Computed values

tetragonal (P42/nmc) HfO2 with Lu on 3.12% of the cation sites and Nb on 3.12% of the cation sites, stress-free, one quasi-random Hf30LuNbO64 cell / HSE06 on r2SCAN+rVV10 geometries (remark: not checked against measurements) / top of the occupied states relative to that of the polar Pca2_1 phase, anion-aligned -0.15 eV / CBM relative to the polar Pca21 phase's CBM, anion-aligned 0.17 eV
antipolar orthorhombic Pbca Hf₀.₅Zr₀.₅O₂ with a silicon cation fraction of 6.25%, unstressed, disorder represented by a single Hf₁₅Zr₁₅Si₂O₆₄ quasirandom cell / HSE06 on r2SCAN+rVV10 geometries (remark: not checked against measurements) / top of the occupied states relative to that of the polar Pca2_1 phase, anion-aligned 0.11 eV / CBM relative to the polar Pca21 phase's CBM, anion-aligned -0.24 eV
antipolar orthorhombic (Pbca) ZrO2 with Y on 12.5% of the cation sites, Ce on 6.25% of the cation sites and compensating vacancies on 3.12% of the O sites, stress-free, one quasi-random Zr26Y4Ce2O62 cell / HSE06 on r2SCAN+rVV10 geometries (remark: not checked against measurements; the polar phase is strongly distorted; the antipolar phase is strongly distorted) / top of the occupied states relative to that of the polar Pca2_1 phase, anion-aligned -0.04 eV / CBM relative to the polar Pca21 phase's CBM, anion-aligned 0.05 eV
antipolar Pbca phase of Hf₀.₅Zr₀.₅O₂ with Y and Ta substituted on 3.12% and 3.12% of the cation sites, respectively, unstressed, disorder represented by a single Hf₁₅Zr₁₅YTaO₆₄ quasirandom cell / HSE06 on r2SCAN+rVV10 geometries (remark: not checked against measurements) / top of the occupied states relative to that of the polar Pca2_1 phase, anion-aligned -0.13 eV / CBM relative to the polar Pca21 phase's CBM, anion-aligned -0.10 eV
monoclinic (P21/c) ZrO2 with Ca on 3.12% of the cation sites and Mo on 3.12% of the cation sites, stress-free, one quasi-random Zr30CaMoO64 cell / HSE06 on r2SCAN+rVV10 geometries (remark: not checked against measurements) / top of the occupied states relative to that of the polar Pca2_1 phase, anion-aligned -0.03 eV / CBM relative to the polar Pca21 phase's CBM, anion-aligned -0.12 eV
P21/c-phase Hf₀.₅Zr₀.₅O₂ with 12.5% of the cation sites taken by Al and 6.25% of the anion sites taken by F, unstressed, disorder represented by a single Hf₁₄Zr₁₄Al₄O₆₀F₄ quasirandom cell / HSE06 on r2SCAN+rVV10 geometries (remark: not checked against measurements; a more distorted form of the stress-free polar phase is lower) / top of the occupied states relative to that of the polar Pca2_1 phase, anion-aligned 0.02 eV / CBM relative to the polar Pca21 phase's CBM, anion-aligned -0.07 eV
antipolar Pbca phase of HfO₂ with Dy substituted on 12.5% of the cation sites and 3.12% of the O sites vacant for charge compensation, unstressed, disorder represented by a single Hf₂₈Dy₄O₆₂ quasirandom cell / HSE06 on r2SCAN+rVV10 geometries (remark: not checked against measurements; 4f levels left out) / top of the occupied states relative to that of the polar Pca2_1 phase, anion-aligned -0.07 eV / CBM relative to the polar Pca21 phase's CBM, anion-aligned -0.03 eV
monoclinic P21/c HfO₂ co-doped with Ga (12.5%) and Nb (12.5%) on the cation sublattice, unstressed, disorder represented by a single Hf₂₄Ga₄Nb₄O₆₄ quasirandom cell / HSE06 on r2SCAN+rVV10 geometries (remark: not checked against measurements) / top of the occupied states relative to that of the polar Pca2_1 phase, anion-aligned 0.01 eV / CBM relative to the polar Pca21 phase's CBM, anion-aligned -0.11 eV